Simulation summary

Sc$_4$PNS$_2$ (space group P2/m, #10) / r²SCAN / ρλ product along the least favorable axis 22.0 ×10⁻¹⁶ Ω m²
Zn$_5$Ag$_2$Co (space group I4/mmm, #139) / r²SCAN / ρλ product along the least favorable axis 25.3 ×10⁻¹⁶ Ω m²